Computed values

| Formula | Symmetry | Case | Functional | Result |
|---|---|---|---|---|
| hexagonal Ti$_6$CSi$_2$ | P$\bar{6}$2m | - | DFT (PBE) | average DOS within approximately ±0.4 eV of the Fermi level 0.557 states/eV per atom |
| SrRuO3 | Cmcm | neutral Ru vacancy, 30-atom cell | vdW-DF | average DOS within approximately ±0.4 eV of the Fermi level 0.697 states/eV per atom |
| Zr3Ti2Si3 | P63/mcm | neutral Zr vacancy, 32-atom cell | DFT (PBE) | average DOS within approximately ±0.4 eV of the Fermi level 0.656 states/eV per atom |
| rhombohedral ordered Sn$_{0.6}$Si$_{0.4}$ | R$\bar{3}$m | neutral Sn vacancy defect (VSn) (site 3 of 3), 30-atom simulation cell | LAK | average DOS within approximately ±0.4 eV of the Fermi level 0.193 states/eV per atom |
| monoclinic Ru$_3$IrO$_8$ | P2/m | - | MS2 | average DOS within approximately ±0.4 eV of the Fermi level 0.435 states/eV per atom |
| trigonal WZrSeTe$_3$ | P3m1 | Sb replacing Zr (SbZr), 1/4 substitution | PBE+rVV10L | average DOS within approximately ±0.4 eV of the Fermi level 0.398 states/eV per atom |
| Al4Zr2C5 | R-3m | neutral C vacancy (next to 3 Al and 3 Zr), 44-atom cell | DFT (r2SCAN) | average DOS within approximately ±0.4 eV of the Fermi level 0.143 states/eV per atom |
| tetragonal ordered Hf$_{0.5}$Ti$_{0.5}$N | P4/mmm | H replacing N (HN) (next to 4 Hf and 2 Ti), doped at 1 in 16, biaxially strained by +2% in the (001) plane | DFT (PBE) | average DOS within approximately ±0.4 eV of the Fermi level 0.420 states/eV per atom |
| hexagonal SnMoSe$_4$ | P$\bar{6}$m2 | In replacing Sn (InSn), 1/4 substitution | DFT-LDA | average DOS within approximately ±0.4 eV of the Fermi level 0.302 states/eV per atom |
| monoclinic WTiO$_4$ | P2$_1$/c | - | PBEsol+U | average DOS within approximately ±0.4 eV of the Fermi level 0.528 states/eV per atom |
| rhombohedral In$_6$GaSb$_7$ | R3m | neutral In antisite on the Sb site (InSb) (site 2 of 7), 42-atom simulation cell | DFT (r2SCAN) | average DOS within approximately ±0.4 eV of the Fermi level 0.148 states/eV per atom |
| tetragonal TiTaRuCo | P4mm | Ni replacing Co (NiCo), doped with 25% nickel | DFT (r2SCAN) | average DOS within approximately ±0.4 eV of the Fermi level 0.580 states/eV per atom; spin polarization ratio near the Fermi energy 27.82 %; total spin magnetic moment of the cell 4.423 μB; max. atomic spin moment m$_s$ 1.563 μB |